Computed values

Co1 Sn1 (P2<sub>1</sub>3, no. 198), (100) surface plane, treated as non-magnetic | PBEsol | E<sub>surf</sub>: 1.19 J/m²